DFT results

Formula & Symmetry & System & Theory & Remark & Result \\
\hline
HfZr3O8 & I-42m & +0.75% biaxial strain in the (001) plane & PET-MAD-S 1.6 (machine-learned potential) & - & total energy per atom referenced to zero strain 2.237 meV atom⁻¹; half-trace of the in-plane stress tensor (compression negative) 4.199 GPa \\
SnGeSe$_4$ & - & two-dimensional crystal, -2.4% biaxial strain in its plane & DFT (PBE) & - & total energy per atom referenced to zero strain 13.15 meV atom⁻¹; mean in-plane stress (σ$_{xx}$ + σ$_{yy}$)/2 (negative in compression) -2.241 N/m \\
RuLaBa2O6 & P-1 & uniaxial [100] strain of +2%, laterally clamped & SevenNet-0 (machine-learned potential) & - & total energy per atom referenced to zero strain 2.577 meV atom⁻¹; uniaxial stress σ (positive in tension) 2.689 GPa \\
cubic perovskite BaTiO$_3$ & - & +0.8% biaxial strain in the (001) plane & revPBE & - & total energy per atom referenced to zero strain 1.505 meV atom⁻¹; half-trace of the in-plane stress tensor (compression negative) 2.267 GPa \\
ScCu$_4$In$_3$O$_8$ & C2/m, No. 12 & +0.8% biaxial strain in the (001) plane & MACE-MPA-0 (machine-learned potential) & - & total energy per atom referenced to zero strain 1.116 meV atom⁻¹; half-trace of the in-plane stress tensor (compression negative) 1.586 GPa \\
CdMg4O5 & I-4m2 & -1.6% biaxial strain in the (001) plane & DFT (PBEsol) & - & total energy per atom referenced to zero strain 1.754 meV atom⁻¹; half-trace of the in-plane stress tensor (compression negative) -1.367 GPa \\
Mg$_3$Cd$_5$ & P3m1, No. 156 & +1.5% uniaxial strain along [1-100] & MACE-MPA-0 (machine-learned potential) & - & total energy per atom referenced to zero strain 0.343 meV atom⁻¹; uniaxial stress σ (positive in tension) 0.329 GPa \\
RbN$_2$ & I4/mmm, No. 139 & +1.5% biaxial strain in the (100) plane & PET-OMat-S (machine-learned potential) & - & total energy per atom referenced to zero strain 1.230 meV atom⁻¹; half-trace of the in-plane stress tensor (compression negative) 0.546 GPa \\
ZrSSe & C2/m, No. 12 & +1.5% uniaxial strain along [010] & PBE+D3(BJ) & - & total energy per atom referenced to zero strain 1.836 meV atom⁻¹; uniaxial stress σ (positive in tension) 1.674 GPa \\
TiTa$_2$AlC$_2$ & P3m1, No. 156 & +3.38% shear strain between [11-20] and [0001] & PET-MAD-S 1.6 (machine-learned potential) & - & total energy per atom referenced to zero strain 6.716 meV atom⁻¹; τ 4.865 GPa \\
Ga$_2$AlP$_3$ & I-4m2, No. 119 & -0.75% biaxial strain in the (001) plane & MACE-MPA-0 (machine-learned potential) & - & total energy per atom referenced to zero strain 0.875 meV atom⁻¹; half-trace of the in-plane stress tensor (compression negative) -0.898 GPa \\
NaLi$_2$Bi$_3$S$_6$ & C2/m, No. 12 & +1.5% biaxial strain in the (010) plane & DFT (PBE) & - & total energy per atom referenced to zero strain 2.481 meV atom⁻¹; half-trace of the in-plane stress tensor (compression negative) 1.140 GPa \\
GaAl$_2$PAs$_2$ & P3m1, No. 156 & -1% biaxial strain in the (0001) plane & PET-OMat-S (machine-learned potential) & - & total energy per atom referenced to zero strain 2.294 meV atom⁻¹; half-trace of the in-plane stress tensor (compression negative) -1.639 GPa \\
Cd$_2$SSe & Cm, No. 8 & +1.5% shear strain between [100] and [010] & PET-MAD-S 1.6 (machine-learned potential) & - & total energy per atom referenced to zero strain 0.285 meV atom⁻¹; τ 0.215 GPa \\
SnMoS$_4$ & P-6m2, No. 187 & +1.5% biaxial strain in the (0001) plane, other dimensions held & PBE+D3(BJ) & - & total energy per atom referenced to zero strain 6.088 meV atom⁻¹; half-trace of the in-plane stress tensor (compression negative) 3.324 GPa \\
TaNbP$_4$ & Cm, No. 8 & +3.6% uniaxial strain along [100], other dimensions held & WC & - & total energy per atom referenced to zero strain 23.69 meV atom⁻¹; uniaxial stress σ (positive in tension) 12.69 GPa \\
LaBiFe$_2$O$_6$ & R3, No. 146 & -3% biaxial strain in the (11-20) plane & PET-OMat-S+D3(BJ) (machine-learned potential) & - & total energy per atom referenced to zero strain 16.85 meV atom⁻¹; half-trace of the in-plane stress tensor (compression negative) -7.517 GPa \\
2H-ZnS & - & -3.6% biaxial strain in the (11-20) plane, other dimensions held & Stillinger-Weber (force field) & - & total energy per atom referenced to zero strain 42.13 meV atom⁻¹; half-trace of the in-plane stress tensor (compression negative) -12.23 GPa \\
Cu$_3$Al$_5$ & Pm, No. 6 & -3.6% biaxial strain in the (001) plane, other dimensions held & EAM (force field) & - & total energy per atom referenced to zero strain 48.02 meV atom⁻¹; half-trace of the in-plane stress tensor (compression negative) -17.19 GPa \\
PdCoOS & R3m, No. 160 & -2.4% uniaxial strain along [0001] & AM05 & - & total energy per atom referenced to zero strain 8.533 meV atom⁻¹; uniaxial stress σ (positive in tension) -9.278 GPa \\
Si2GeO6 & C2 & +3% biaxial strain in the (001) plane, other dimensions held & rigid-ion Morse (force field) & - & total energy per atom referenced to zero strain 5.401 meV atom⁻¹; half-trace of the in-plane stress tensor (compression negative) 1.968 GPa \\
Al$_4$Se$_3$S & P3m1, No. 156 & -0.5% biaxial strain in the (0001) plane & DFT-LDA & - & total energy per atom referenced to zero strain 0.475 meV atom⁻¹; half-trace of the in-plane stress tensor (compression negative) -0.622 GPa \\
In2GaSe3 & C2/m & -4.5% biaxial strain in the (001) plane & DFT-LDA & - & total energy per atom referenced to zero strain 20.91 meV atom⁻¹; half-trace of the in-plane stress tensor (compression negative) -2.913 GPa \\
infinite-layer CaCoO$_2$ & P4/mmm, No. 123 & -2% uniaxial strain along [100] & rigid-ion Morse (force field) & - & total energy per atom referenced to zero strain 3.069 meV atom⁻¹; uniaxial stress σ (positive in tension) -4.141 GPa \\
Hf$_4$ZrN$_5$ & I4/mmm, No. 139 & -2% biaxial strain in the (001) plane & DFT-LDA & doubtful & total energy per atom referenced to zero strain 23.07 meV atom⁻¹ \\
alpha-LiAlO$_2$ & - & +1.6% uniaxial strain along [1-100] & CHGNet 0.3.0+D3(BJ) (machine-learned potential) & - & total energy per atom referenced to zero strain 1.968 meV atom⁻¹; uniaxial stress σ (positive in tension) 4.835 GPa \\
zincblende CdTe & F-43m, No. 216 & +3% biaxial strain in the (111) plane, other dimensions held & PET-MAD-S 1.6+D3(BJ) (machine-learned potential) & - & total energy per atom referenced to zero strain 16.39 meV atom⁻¹; half-trace of the in-plane stress tensor (compression negative) 2.401 GPa \\
WS$_3$ & Pm-3m, No. 221 & +1.5% biaxial strain in the (001) plane & DFT (PBEsol) & doubtful & total energy per atom referenced to zero strain 7.917 meV atom⁻¹ \\
Ag$_3$In$_2$Sn & P4/mmm, No. 123 & +2.25% uniaxial strain along [100] & DFT-LDA & doubtful & total energy per atom referenced to zero strain 1.233 meV atom⁻¹ \\
NbRu$_2$IrO$_8$ & Cmm2, No. 35 & +2% uniaxial strain along [001], other dimensions held & SevenNet-l3i5 (machine-learned potential) & - & total energy per atom referenced to zero strain 5.358 meV atom⁻¹; uniaxial stress σ (positive in tension) 7.652 GPa \\
GeSiN2O & P21 & -3% biaxial strain in the (100) plane & SevenNet-0 (machine-learned potential) & - & total energy per atom referenced to zero strain 15.01 meV atom⁻¹; half-trace of the in-plane stress tensor (compression negative) -6.080 GPa \\
Ti$_2$S$_3$Se & - & two-dimensional crystal, +2% uniaxial strain along a shortest lattice vector, other dimensions held & DFT (PBE) & - & total energy per atom referenced to zero strain 3.227 meV atom⁻¹; uniaxial stress as force per unit width (positive for tension) 1.553 N/m \\